PBEsol gives Ag2Ni3Sn2 (space group Cm) a cell volume per atom of 16.2 Å^3/atom.
PBEsol gives CP₂Sr₂Y₂ (space group P6̄m2) a cell volume per atom of 26.2 Å^3/atom.
HSE06@PBE predicts that SnSiO4 (space group P2) (-1% biaxial strain in the (001) plane) has a computed direct gap E_g,dir of 4.442 eV.
PBE+U predicts that BaSrCo2F8 (space group P21/m) has a magnetic moment of 0.00 μB per atom.
rVV10 gives Pt₃Se₄Te₂ (space group P3m1) a near-Fermi-level density of states (DOS, window half-width ≈ 0.2 eV) of 0.331 states/eV per atom.
LDA+U gives Pb2ScNbO6 (space group Amm2) (remark: doubtful) an electron band mass of 1.04 m_e.
PBE gives 2H-BaMnO₃ (space group P6₃/mmc) (ferromagnetic configuration) a heat of formation of -2.28 eV per atom.
HSEsol predicts that ordered Cd₀.₅Hg₀.₅S₀.₇₅Te₀.₂₅ (space group P3m1) (remark: doubtful: the run may have ended in a false, metastable or unconverged electronic or spin state) has a computed E_g of 0.17 eV.